Computed values

Q: What does PBEsol on r2SCAN geometries give for Ni diffusion via vacancies in CHf (space group Fm-3m) (replacing hafnium, with a hafnium-site vacancy as its partner) (remark: not checked against measurements)?
A: The solute-vacancy binding energy (positive if they attract) is 2.92 eV.

Q: What does optB86b-vdW on r2SCAN geometries give for Nb diffusion via vacancies in AlNi (space group Pm-3m) (replacing aluminum, with an aluminum-site vacancy as its partner) (remark: not checked against measurements; in the lowest pair an atom of Ni has filled the Al vacancy and left its own site empty)?
A: The solute-vacancy binding energy (positive if they attract) is 0.34 eV.

Q: What does optB86b-vdW on r2SCAN geometries give for Hf diffusion via vacancies in NiSi2 (space group Fm-3m) (replacing nickel, with a nickel-site vacancy as its partner) (remark: not checked against measurements; the host rearranges differently round the pair and the lone vacancy; in the lowest pair an atom of Si has filled the Ni vacancy and left its own site empty)?
A: The solute-vacancy binding energy (positive if they attract) is 1.39 eV.

Task: estimate the RPBE on r2SCAN geometries result for Cr diffusion via vacancies in NbSi2 (space group P6222) (replacing niobium, with a niobium-site vacancy as its partner) (remark: not checked against measurements).
Answer: solute-vacancy binding energy (positive if they attract) 0.25 eV

Q: What does optB86b-vdW on r2SCAN geometries give for In diffusion via vacancies in Al3Ru2 (space group I4/mmm) (replacing aluminum, with an aluminum-site vacancy as its partner) (remark: not checked against measurements)?
A: The solute-vacancy binding energy (positive if they attract) is 0.24 eV.